Simulation summary

V6GaSn in Pm-3, spins ferromagnetic
functional: PBE
magnetization M: 0.27 Bohr magnetons per atom